Within r²SCAN+D3(BJ), Ba2Cd2O2SeTe (space group P3m1, no. 156) (keeping the Ba2Zn2O2SeTe lattice) is found to have a static k value of 9.7.